compound; space group; method; remark; mixing energy relative to SrPdIn4 and SrPdGa4 in the Cmcm structure [meV atom⁻¹]
SrPdIn2Ga2; Cmc21; BLYP; doubtful: it includes the strain energy of another functional's geometry; 23.98
orthorhombic Ga3InPdSr; Cmcm, No. 63; DFT-PBEsol; doubtful: the cell and its end members may not have kept one structure; 12.23